Within r2SCAN+rVV10//rev-vdW-DF2, the reaction 2 NiCp(NO)(g) + 15/2 Al(CH3)2Cl(g) → Ni2Al3(s) + 2 AlCp(g) + 5/2 AlCl3(g) + 2 CO(g) + 3 H2(g) + N2(g) + 13 CH3(g) (remark: this method missed its lab check, putting depositions too far uphill) is found to have an electronic reaction energy of 20.69 eV, a reaction free energy with each gas at 1 bar (200 °C) of 10.59 eV, a reaction free energy with each gas at 1 bar (300 °C) of 8.86 eV and a reaction free energy with each gas at 1 bar (400 °C) of 7.15 eV.